Simulation summary

1. cleavage of SiH3Cl* into SiH3* + Cl* on a tetragonal MoSi2(112) slab terminated by Si and pre-covered by 2.4 (CH3)3CN per nm², surface cell area 1.65 nm²: optB88-vdW//rev-vdW-DF2 (remark: not checked against measurements) reaction energy with each species adsorbed separately -0.82 eV
2. fluorinated β-Ga2O3(010) after reconstruction, featuring terminal and bridging F, where each of 2.2 O per nm² is replaced by 2 F, 1.37 nm² surface cell: RPBE//r²SCAN+rVV10 (remark: a rebuilt layer, which a real surface needn't reach) change in the vacuum level from the unmodified surface, with potentials aligned deep in the slab -0.16 eV
3. TiO2 in non-crystalline form, reaction Ti-O + CH3OH → Ti-OCH3 + H-O of one molecule with one Ti-O bond, at a typical 1.95 Å bond making Ti–O–Ti angles of 107° and 135°, target Ti bonded to 6 O, leaving O to 3 Ti: transition-state theory on r²SCAN+rVV10 (remark: not checked against measurements; a learned potential made the glass; other bonds change too; may be several orders of magnitude too high; the search is unsure in glasses with a metal; rough, as the saddle's unstable mode wasn't resolved; the attacked bond doesn't fully break; a higher saddle may lie on the way; no tunnelling or back reaction) common logarithm of the rate per bond in s⁻¹ at sorption equilibrium with 1 bar of gas at 25 °C -62.2
4. aminated (001) surface of monoclinic HfO2 with 3.8 bridging NH2 and 3.8 bridging OH groups per nm², N atom (bonded to 2 H and N, and to Hf of the surface; donating an H bond to O) of intact adsorbed N2H4, θ = 0.95 nm⁻²: r²SCAN ΔSCF on r²SCAN+rVV10 geometries (remark: its lab check passed, but had no case like this; the surface is metastable, as it has a lower form) BE(N 1s) relative to E_vac of the surface prior to adsorption (single-line experimental calibration) 405.37 eV
5. monoclinic ZrO2 in P21/c, Mn on Zr's site, charge +2, spin 1/2, about C1 symmetry, nucleus: O with 1 Mn at 2.00 Å and 2 Zr at 2.33 to 2.50 Å, 2.0 Å from the atom with the most spin: HSE (remark: the ground state is unsure; may be spin-contaminated) integrated p spin density inside the atomic PAW sphere -0.766 electrons
6. amorphous In-Ga oxide (In:Ga = 1:2), Ga atom (bonded to 5 O; 3.93 Å from the defect) at an O vacancy holding one H (charge -1; as H on metal; the missing O was bonded to 3 In and 1 Ga; nearest metals Ga at 1.8 Å, In at 2.2 Å, In at 2.4 Å, In at 2.7 Å and Ga at 2.8 Å): LAK on r²SCAN geometries (remark: such values missed their lab check; a learned potential made the glass; metals trap two of the electrons, and in HSE06 such forms are almost never as stable as charge +1; includes a lasting rearrangement of the glass) quadrupole interaction constant C_Q of the ⁷¹Ga nucleus -27.1 MHz
7. wurtzite GaN in P63mc, F on N's site next to Mn on Ga's site, net spin 4 μB at charge +2 and 5 μB at charge +1: HSE (remark: such barriers missed their lab check, and real ones can be far lower) activation barrier for capture of an electron at charge +2, Marcus model 1.03 eV, classical hole trapping barrier from configuration-coordinate potential energy curves, defect charge +1 before capture 0.00 eV, Marcus-theory energy barrier to hole capture, initial charge +1 0.00 eV
8. monoclinic ZrO2, space group P21/c, with Si on 3.12% and Ti on 3.12% of cation sites, relaxed lattice parameters and positions (zero stress), one Zr30SiTiO64 SQS, no configurational averaging: HSE06 on r²SCAN+rVV10 geometries (remark: not checked against measurements; the polar phase is strongly distorted) energy referenced to the polar Pca21 structure -58.5 meV per formula unit
9. Mo3Si in Pm-3n, No. 223, substrate-free layer, 1.41 nm thick, parallel to the (100) plane, transport at 300 K along the in-plane <100> axis of higher resistivity, slab of 11 atomic layers ending in Mo/Si planes on both sides: PBEsol on rescaled r²SCAN geometries (remark: not checked against measurements) ballistic conductance per unit width for a Fermi level shift of -0.2 eV 11.1 G₀/nm, ballistic conductance per unit width for a Fermi level shift of -0.1 eV 12.6 G₀/nm, ballistic conductance per unit width for a Fermi level shift of +0.1 eV 13.0 G₀/nm, ballistic conductance per unit width for a Fermi level shift of +0.2 eV 12.9 G₀/nm
10. HNMe2 adsorbed on bare α-Al2O3(1-102), not dissociated, surface concentration 0.82E14 cm-2: ωB97M-V//r²SCAN+rVV10 ΔE_ads (negative means binding) -2.05 eV
11. gaseous isopropanol (iPrOH), C atom (bonded to H, O and 2 C), isolated-molecule calculation: all-electron r²SCAN ΔSCF on r²SCAN+rVV10 geometries ΔBE(C 1s) vs. gas-phase CH4 (reference C bonded to 4 H) 1.38 eV
12. cubic diamond (C), complex of substitutional Be and substitutional As, lowest-energy configuration for each charge state: HSE Ω_rel for q = +1 with EF at the valence-band maximum 10.7 Å3, relaxation volume for q = +1, EF at the CBM 11.6 Å3, ∂E^f/∂ε_biax, (001) plane, tensile ε > 0, q = +1, EF = VBM -553 meV/%, rate of change of the formation energy with uniaxial-stress tensile strain along [110], q = +1, Fermi energy at the valence band edge, lowest value over orientations -404 meV/%, strain coefficient of the formation energy (tension positive) for uniaxial loading along [110] with free lateral relaxation, most positive over orientations, charge +1, Fermi level at EV -144 meV/%
13. wurtzite ZnO co-doped with Li (8.33% of cation sites) and B (8.33% of cation sites), stress-free, one Zn40Li4B4O48 SQS, homogeneous ferroelectric reversal along the path through the layered-hexagonal nonpolar reference: LDA (remark: the same calculation in r2SCAN+rVV10 missed its lab check; real films switch at far lower fields) intrinsic coercive field from the maximum slope of the switching path, forward 18.2 MV/cm, intrinsic Ec from the steepest slope of the path (backward) 24.3 MV/cm
14. aqueous oxidation of the Si-Sb bond of Si(OH)3-SbH2 (a cluster model of antimony-doped silicon) by HO2⁻, stepwise oxidation mechanism, 3 additional explicit waters, etchant concentration 1 mol/L: ωB97M-V/C-PCM//B3LYP-D4 (remark: this method missed its lab check) Gibbs free energy of activation ΔG‡ at 25 °C for the greatest climb from the reactants or any previously reached minimum 35.3 kJ mol⁻¹, log10(k_Eyring/s⁻¹) per bond at 25 °C with 1 mol/L etchant 6.6
15. substrate-free ZrO2 film with a thickness of 6 cation layers, cut parallel to the (001) plane of the polar Pca21 crystal, polar axis ∥ c, per 1×2 cell (53 Å²): 2 adsorbed OH⁻ (+P face), 2 adsorbed H⁺ (−P face), 1 Sn_Zr (outermost cation layer, −P face): PBEsol on r²SCAN+rVV10 geometries (remark: not checked against measurements; sensitive to the arrangement of H) vacuum-level offset of the doped film minus that of the undoped film (positively polarized surface relative to negatively polarized surface) -0.01 eV
16. short-circuited Rh/PbZr0.5Ti0.5O3/Rh heterostructure (tetragonal P4mm film, all layers (001)-oriented), 16 cation planes thick, ending in (Zr,Ti)O2 below and PbO above, ordered alloy, fcc Rh strained to fit the film, single domain, polarized toward the top interface: r²SCAN+rVV10 (remark: not checked against measurements; the electrode is strained by up to 6.0%) zero-field P⊥ of the film-center structure 83.1 μC/cm2, displacement field D in the middle of the film 82.7 μC/cm2, mid-film ε⊥ (vs. bulk clamped to the film's in-plane lattice) -0.1 %